First-principles data

With r2SCAN, we obtain for La on Zr's site next to interstitial F in monoclinic ZrO2 (space group P21/c) (charge -2) a Bader charge on a single O atom at 2.0 Å from the defect centre of -1.28 e, a Bader charge on a single O atom at 2.1 Å from the defect centre of -1.28 e, a Bader charge of one O atom 2.7 Å from the defect center (lower value of the 2 types at that distance) of -1.36 e, a partial charge q from Bader analysis of one O atom 2.7 Å away from the defect center, the higher in signed value of 2 types there of -1.29 e, a Bader charge on a single Zr atom at 2.8 Å from the defect centre of 2.65 e and a Bader charge on a single O atom at 2.9 Å from the defect centre of -1.30 e.
With r2SCAN on r2SCAN+rVV10 geometries, we obtain for a surface O atom (bonded to H and Ti, and to Ti of the adsorbate; donating an H bond to O; 0.1 Å above the adsorbate-free surface's top heavy atom) beside reacted Ti(NMe2)4 (turned into C8H25N4Ti (with H from the slab, on O)) on hydroxylated anatase TiO2(001), with 4.7 terminal OH per nm² (coverage 0.78 per nm²) (remark: the real surface's full reconstruction is left out; other products may be lower) a ground-state QTAIM charge of O of -1.27 e and an O Bader charge (core-hole state, incl. hole charge) of -0.79 e.
With r2SCAN, we obtain for the (La_Hf + Hᵢ) complex in monoclinic HfO₂ (space group P2₁/c) (charge 0, atom: O with 1 H at 0.98 Å, 2 Hf at 2.18 to 2.20 Å, 1 La at 2.50 Å and 1 O at 2.57 Å, 1.0 Å from the defect) an O Bader charge q (ground state) of -1.34 e and a defect-induced change in the Bader charge on oxygen of -0.05 e.
Calculations on the (Al_Si + P_Si) complex in Si₂N₂O (space group Cmc2₁) (charge 0, atom: O with 1 P at 1.52 Å and 1 Al at 1.77 Å, 1.5 Å from the defect) with r2SCAN yield an O Bader charge q (ground state) of -1.58 e and a defect-induced change in the Bader charge on oxygen of 0.06 e.
With r2SCAN, we obtain for Hf on Si's site next to interstitial Na in α-quartz SiO2 (space group P3221) (charge +1) a Bader charge on a single O atom at 3.0 Å from the defect centre of -1.64 e, a Bader charge on a single Si atom at 3.1 Å from the defect centre of 3.25 e, a Bader charge on a single Si atom at 3.3 Å from the defect centre of 3.25 e, a Bader charge on a single O atom at 3.3 Å from the defect centre of -1.64 e, a Bader charge on a single O atom at 3.6 Å from the defect centre of -1.44 e and a Bader charge on a single O atom at 4.0 Å from the defect centre of -1.64 e.
With r2SCAN, we obtain for an O atom (bonded to 3 Al at 1.77 to 1.88 Å; 2.4 Å from the defect's centre; 3.7 Å into the amorphous Al2O3 from the electrode's outer plane) at an O vacancy (2.2 Å into the amorphous Al2O3 from the electrode's outer plane) in a stack of amorphous Al2O3 between TiN(001) electrodes (remark: one small model of the interface; the stack has a lower, rebuilt form) a ground-state QTAIM charge of O of -1.77 e and a core-hole-induced increase in on-site electron occupation for bands within about 1 eV of EF of 0.00.
Calculations on a surface O atom (bonded to H, and to Si of the adsorbate; donating an H bond to O; 0.2 Å above the adsorbate-free surface's top heavy atom) beside reacted SiH2Cl2 (split into Cl2H2OSi (with OH from the slab, with no bond to the surface) and H (on Ge)) on Ge(100)-(2×1) slab with one OH at the same end of every dimer in a row and one H at the opposite end (adsorbate coverage of 0.78 per nm²) with r2SCAN on r2SCAN+rVV10 geometries (remark: other products may be lower) yield a ground-state QTAIM charge of O of -1.53 e and an O Bader charge (core-hole state, incl. hole charge) of -0.91 e.
With r2SCAN on r2SCAN+rVV10 geometries, we obtain for an O atom (in a molecule with no bond to the surface; bonded to H and C; donating an H bond to O) of intact adsorbed hexafluoroacetylacetone (enol) on amorphous Si3N4 with 4.3 NH2 and 4.3 NH per nm² (coverage 0.86 per nm²) (remark: one small patch, and a learned potential made the glass; the surface is metastable, as it has a lower form; at best metastable, as a reacted form is lower; less sure, as electrons probably drifted into a level that the hole pulls down; a charge-transfer final state, so the main line may lie higher) an O Bader charge (core-hole state, incl. hole charge) of -0.80 e and an adsorbate's uptake of Bader electrons in response to core ionisation (overstates the charge transfer) of 0.44.
Calculations on an additional O atom in a-TaB₂ (in one cell, at the highest saddle of the easiest endless path, with nearby atoms Ta 1.98, Ta 2.00, Ta 2.04, B 2.07, B 2.10 Å away) with r2SCAN (remark: a learned potential made the glass) yield a net Bader charge of the oxygen atom of -1.21 e, an approximate partial volume of O of 10.7 Å^3 and a Δr_max over all host atoms (found for B) of 0.97 Å.
With r2SCAN on r2SCAN+rVV10 geometries, we obtain for a surface O atom (bonded to 3 Y, and to Mo of the adsorbate; 0.8 Å below the adsorbate-free surface's top heavy atom) beside reacted MoO2Cl2 (split into ClMoO2 (on O and Y) and Cl (on Y)) on bixbyite-phase Y₂O₃(111) after hydroxylation, with 3.1 OH/nm² in bridging positions (adsorbate coverage of 0.52 per nm²) (remark: other products may be lower) a ground-state QTAIM charge of O of -1.27 e and an O Bader charge (core-hole state, incl. hole charge) of -0.80 e.
With r2SCAN, we obtain for the (V_Hf + Hᵢ) complex in zircon-type HfSiO₄ (charge -1, atom: O with 1 O at 1.49 Å, 1 Si at 1.71 Å and 1 Hf at 2.36 Å, 2.3 Å from the defect) an O Bader charge q (ground state) of -0.85 e and a defect-induced change in the Bader charge on oxygen of 0.63 e.
With r2SCAN on r2SCAN+rVV10 geometries, we obtain for a surface O atom (bonded to In, and to B of the adsorbate; 0.1 Å above the adsorbate-free surface's top heavy atom) beside the adsorbed product of the step O-BCl2* + H2O → O-BCl(OH)* + HCl (earlier: BCl3 binds at O-H and loses Cl as HCl) on InGaZnO₄ (amorphous, 6.9 surface OH per nm²) (adsorbate coverage of 0.86 per nm²) (remark: one small patch, and a learned potential made the glass; the surface is metastable, as it has a lower form; the product may have lower forms) a ground-state QTAIM charge of O of -1.46 e and an O Bader charge (core-hole state, incl. hole charge) of -0.84 e.
With r2SCAN, we obtain for C on Al's site next to Ca on Al's site in alpha-Al2O3 (space group R-3c) (charge -2) an average Bader charge of 2 O atoms 2.9 Å from the defect center of -1.65 e, a Bader charge on a single O atom at 3.2 Å from the defect centre of -1.64 e, a Bader charge on a single O atom at 3.3 Å from the defect centre of -1.64 e, a Bader charge on a single Al atom at 3.5 Å from the defect centre of 2.52 e, a Bader charge on a single O atom at 3.7 Å from the defect centre of -1.62 e and a Bader charge on a single O atom at 4.0 Å from the defect centre of -1.64 e.
Calculations on a surface O atom (bonded to Ga, and to Mo of the adsorbate; 0.2 Å above the adsorbate-free surface's top heavy atom) beside intact adsorbed MoO2Cl2 on bare (010) face of beta-Ga₂O₃ (adsorbate coverage of 0.73 per nm²) with r2SCAN on r2SCAN+rVV10 geometries (remark: the surface is metastable, as it has a lower form; at best metastable, as a reacted form is lower) yield a ground-state QTAIM charge of O of -1.16 e and an O Bader charge (core-hole state, incl. hole charge) of -0.74 e.
Calculations on the (Mg_Hf + Ti_Hf) complex in ordered Hf₀.₅Zr₀.₅O₂ (space group Pc) (defect with net charge -2 in the polar orthorhombic polymorph, (001) planes occupied alternately by hafnium and zirconium) with r2SCAN yield a Bader charge on a single O atom at 0.9 Å from the defect centre of -1.21 e, a Bader charge on a single O atom at 2.1 Å from the defect centre of -1.33 e, a Bader charge on a single O atom at 2.4 Å from the defect centre of -1.36 e, a Bader charge on a single O atom at 2.5 Å from the defect centre of -1.28 e, a Bader charge on a single O atom at 2.6 Å from the defect centre of -1.31 e and a Bader charge on a single O atom at 2.8 Å from the defect centre of -1.31 e.
Calculations on O trapped at a vacancy of W in WN (space group Pm-3m) (O next to 3 W, host N displaced off the lattice sites) with r2SCAN yield an O Bader charge of -1.16 e and an oxygen atomic volume V from Bader partitioning of 11.3 Å^3.